Calculated properties

low-density a-InGaZnO4 model with ρ = 5.53 g·cm⁻³, O atom (bonded to 2 In and 1 Ga; to 2 In and 2 Ga without the defect; 3.15 Å from the defect) at interstitial H (charge +1; as a hydroxyl; nearest metals Zn at 2.5 Å, Ga at 2.5 Å, Zn at 2.5 Å, Ga at 2.7 Å and Zn at 3.0 Å) by r²SCAN (remark: such values missed their lab check; a learned potential made the glass) → quadrupole coupling C_Q of ¹⁷O 3.81 MHz, field-gradient asymmetry η 0.44